{"compound": "WP2", "space_group": "Cmc21", "system": "Bi substituting for W, 1 in 12", "method": "optB86b-vdW", "density of states within about 0.4 eV of the Fermi level [states/eV per atom]": 0.254}
{"compound": "SrPd4Si4", "system": "(100) film, ca. 8 Å thick, in the ordered crystal's own setting", "method": "HSE", "density of states within about 0.2 eV of the Fermi level [states/eV per atom]": 0.176}
{"compound": "BaCuO2", "space_group": "P4/mmm", "system": "neutral Cu vacancy, 32-atom cell", "method": "HSE", "density of states within about 0.4 eV of the Fermi level [states/eV per atom]": 0.121}
{"compound": "monoclinic FeCuPd8Pt", "space_group": "Cm, no. 8", "method": "r²SCAN", "volume [Å³/atom]": 14.5}
{"compound": "tetragonal CaZn4Ge3", "space_group": "P4/mmm, no. 123", "system": "neutral calcium monovacancy (VCa), 32-atom supercell", "method": "LDA", "density of states within about 0.4 eV of the Fermi level [states/eV per atom]": 0.220}
{"compound": "monoclinic RuWPt4Al8", "space_group": "C2/m, no. 12", "method": "PET-OMat-S (machine-learned potential)", "volume [Å³/atom]": 15.7}
{"compound": "ScCuSSe", "space_group": "C2/m", "method": "GGA-PBEsol", "formation energy [eV/atom]": -1.25}
{"compound": "tetragonal Sc5Al3", "space_group": "P4/mmm, no. 123", "system": "neutral helium at an interstitial site (He_i), 32-atom supercell", "method": "mBEEF", "density of states within about 0.4 eV of the Fermi level [states/eV per atom]": 0.808}